Simulation summary

r2SCAN ΔSCF on r2SCAN+rVV10 geometries gives a surface N atom (bonded to 3 Si; 2.0 Å below the adsorbate-free surface's top heavy atom; one of 3 alike) beside intact adsorbed HNMe2 on pristine (10-10) facet of β-phase Si3N4 (coverage 0.76 per nm²) (remark: its lab check passed, but had no case like this; a bond of the surface opens) a core-level N 1s binding energy (from the vacuum level of the adsorbate-free surface, calibrated to one measured line) of 403.23 eV, a core-level N 1s binding-energy shift (relative to the substrate's own line) of -0.28 eV, an initial-state part of the N 1s shift (relative to the substrate's own line) of -0.10 eV and a final-state (screening) part of the N 1s shift (relative to the substrate's own line) of -0.18 eV.